Calculated properties

| compound | symmetry | case | theory | remark | average volume per atom [Å3/atom] |
|---|---|---|---|---|---|
| Ga4Al4N5P3 | Pm, #6 | uniaxial strain ε = -1.5% along [001] | GGA-PBE | - | 14.3 |
| CoNiTi2O6 | R3, #146 | uniaxial strain ε = +2.4% along [0001] | PET-OMat-S (machine-learned potential) | not the ground state | 10.6 |
| NaBiSn2O6 | P4mm, #99 | - | GGA-PBE | - | 14.9 |
| GeSi2O6 | C2, #5 | - | rigid-ion Morse (force field) | - | 13.7 |
| Mg4NSbBr2 | I-4m2, #119 | - | GGA-PBEsol | - | 20.8 |
| Ag2In2SeTe3 | C2 | - | PET-MAD-S 1.6+D3(BJ) (machine-learned potential) | - | 31.8 |
| VRuNb2O8 | Immm, #71 | -2% (001) biaxial strain | GGA-PBEsol | doubtful | 10.6 |
| ScAlGa2O6 | R3, #146 | - | DFT-LDA | - | 9.7 |
| ordered Sc0.25Al0.75N | Pm-3m, #221 | - | GGA-PBEsol | - | 9.2 |
| MgB2TiO6 | R-3, #148 | -1.6% (11-20) biaxial strain | GGA-PBE | - | 9.2 |
| Pb2BiPS6 | C2/m, #12 | - | PET-OMat-S (machine-learned potential) | - | 23.6 |
| PbSi2C3 | Imm2, #44 | uniaxial strain ε = +2.4% along [010] | PET-MAD-S 1.6+D3(BJ) (machine-learned potential) | - | 12.6 |